DFT results

## CuNbS2 (space group P63mc), neutral sulfur vacancy
r²SCAN results
net magnetic moment of the vacancy supercell relative to the pristine supercell: 0.00 μ_B

## Ca4MgAu (space group F-43m), neutral magnesium vacancy
r²SCAN results
net magnetic moment of the vacancy supercell relative to the pristine supercell: 0.00 μ_B

## MnSc2O4 (space group Fd-3m), neutral scandium vacancy
r²SCAN results
net magnetic moment of the vacancy supercell relative to the pristine supercell: 1 μ_B

## Zr3O3N2 (space group Cmcm), neutral nitrogen vacancy
r²SCAN results
net magnetic moment of the vacancy supercell relative to the pristine supercell: 0.00 μ_B

## NiWO4 (space group P2/c), neutral tungsten vacancy
r²SCAN results
net magnetic moment of the vacancy supercell relative to the pristine supercell: 0.00 μ_B

## In3GaO6 (space group Ia-3), neutral O vacancy
r²SCAN results
net magnetic moment of the vacancy supercell relative to the pristine supercell: 0.00 μ_B

## chalcopyrite LiGaTe2 (space group I-42d), neutral Ga vacancy
r²SCAN results
net magnetic moment of the vacancy supercell relative to the pristine supercell: 1 μ_B

## Nd11Ni4In9 (space group Cmmm), neutral nickel vacancy
r²SCAN results
remark: 4f moments left out
net magnetic moment of the vacancy supercell relative to the pristine supercell: 0.00 μ_B

## Ni9Pt2Sb (space group P-3m1), neutral Pt vacancy
r²SCAN results
net magnetic moment of the vacancy supercell relative to the pristine supercell: -0.27 μ_B

## Cu3Ga3Te4Se2 (space group C2), neutral copper vacancy
r²SCAN results
net magnetic moment of the vacancy supercell relative to the pristine supercell: 0.00 μ_B

## La3Co2Al3 (space group C2/m), neutral cobalt vacancy
r²SCAN results
net magnetic moment of the vacancy supercell relative to the pristine supercell: 0.00 μ_B

## wolframite-type MgWO4, neutral tungsten vacancy
r²SCAN results
net magnetic moment of the vacancy supercell relative to the pristine supercell: 0.00 μ_B

## InWO4 (space group Cmmm), neutral tungsten vacancy
r2SCAN+U results
net magnetic moment of the vacancy supercell relative to the pristine supercell: -6 μ_B

## ZnMnO3 (space group R3c), neutral oxygen vacancy
r²SCAN results
net magnetic moment of the vacancy supercell relative to the pristine supercell: 0.00 μ_B

## La5B4N9 (space group Pbcm), neutral boron vacancy
r²SCAN results
net magnetic moment of the vacancy supercell relative to the pristine supercell: 0.00 μ_B

## SiAsS (space group P-1), neutral S vacancy
r²SCAN results
net magnetic moment of the vacancy supercell relative to the pristine supercell: 0.00 μ_B

## FePd2Au (space group P4/mmm), neutral gold vacancy
r²SCAN results
net magnetic moment of the vacancy supercell relative to the pristine supercell: 0.36 μ_B

## irarsite (IrAsS) (space group P213), neutral arsenic vacancy
r²SCAN results
net magnetic moment of the vacancy supercell relative to the pristine supercell: 0.99 μ_B

## BaZnO2 (space group P3121), neutral zinc vacancy
r2SCAN+rVV10 results
net magnetic moment of the vacancy supercell relative to the pristine supercell: 0.00 μ_B

## BaSn3S4 (space group Pm), neutral tin vacancy
r2SCAN+rVV10 results
net magnetic moment of the vacancy supercell relative to the pristine supercell: 0.00 μ_B

## AuCu3-type ScIn3, neutral scandium vacancy
r²SCAN results
net magnetic moment of the vacancy supercell relative to the pristine supercell: 0.00 μ_B

## Ti3VO8 (space group C222), neutral vanadium vacancy
r2SCAN+U results
net magnetic moment of the vacancy supercell relative to the pristine supercell: -5 μ_B

## B2 YIr, neutral yttrium vacancy
r²SCAN results
net magnetic moment of the vacancy supercell relative to the pristine supercell: 0.00 μ_B

## Pd5Ga2 (space group Pnma), neutral palladium vacancy
r²SCAN results
net magnetic moment of the vacancy supercell relative to the pristine supercell: 0.00 μ_B

## BaBi2F8 (space group C2/m), neutral bismuth vacancy
r2SCAN+rVV10 results
net magnetic moment of the vacancy supercell relative to the pristine supercell: 0.00 μ_B

## Pd3Bi2As (space group Cmc21), neutral bismuth vacancy
r²SCAN results
net magnetic moment of the vacancy supercell relative to the pristine supercell: 0.00 μ_B

## Sr2BiFeS5 (space group Pnma), neutral Bi vacancy
r2SCAN+rVV10 results
net magnetic moment of the vacancy supercell relative to the pristine supercell: 1 μ_B

## YWN2 (space group P63/mmc), neutral tungsten vacancy
r²SCAN results
net magnetic moment of the vacancy supercell relative to the pristine supercell: -8.99 μ_B

## K2AsH (space group Cmcm), neutral potassium vacancy
r²SCAN results
net magnetic moment of the vacancy supercell relative to the pristine supercell: 0.92 μ_B

## LiNb5O8 (space group P21/c), neutral oxygen vacancy
r²SCAN results
net magnetic moment of the vacancy supercell relative to the pristine supercell: 1.71 μ_B

## TlBiS2 (space group R-3m), neutral bismuth vacancy
r²SCAN results
net magnetic moment of the vacancy supercell relative to the pristine supercell: 0.00 μ_B

## orthorhombic perovskite SrZrO3 (space group Pnma), neutral oxygen vacancy
r²SCAN results
net magnetic moment of the vacancy supercell relative to the pristine supercell: 0.00 μ_B